Simulation summary

crystal & symmetry & system & functional & ω_p,intra [eV] \\
\hline
OsHfP & P-62m & wavelength: 633, thickness: 10 & r2SCAN, from the optical spectrum & 3.24 \\